Calculated properties

vanadium tantalum niobium nitride VTaNb₂N₄ (P6̄m2, hexagonal), P6̄m2 configuration, 9% heteroatomic pairs
functional: LDA
remark: doubtful: it includes the strain energy of another functional's geometry
configurational energy relative to the ordered P3m1 structure containing 9% unlike pairs: -0.098 meV per atom